Computed values

r²SCAN run on low-density a-InGaZnO4 (ρ = 5.53 g/cm³), In atom (bonded to 6 O; 2.64 Å from the defect) at interstitial H (charge +1; as a hydroxyl; nearest metals Zn at 2.5 Å, In at 2.6 Å, In at 2.6 Å, In at 2.7 Å and Ga at 2.9 Å) (remark: such values missed their lab check, which had only other elements; a learned potential made the glass) finished: quadrupole coupling C_Q of ¹¹⁵In = 93 MHz, field-gradient asymmetry η = 0.09